First-principles data

Task: estimate the a collision-limit estimate on ωB97M-V//PBE0-D3(BJ) result for the gas-phase reaction HfCl2(OH)2 → HfCl2(OH) + OH (remark: not checked against measurements).
Answer: log10 of an upper bound on the high-pressure rate constant in s⁻¹ (200 °C) -43.2, log10 of an upper bound on the high-pressure rate constant in s⁻¹ (300 °C) -32.7 and log10 of an upper bound on the high-pressure rate constant in s⁻¹ (400 °C) -25.3

Task: estimate the rev-vdW-DF2 result for Ru(cyclo[C(CHCH3)CHCHCHCH])(EtCp) adsorbed on Ru(0001).
Answer: net Bader charge on the adsorbate -0.34 e, work function change on adsorption (one adsorbate per 1.59 nm²) -1.36 eV and highest harmonic wavenumber of the adsorbate 3144 cm-1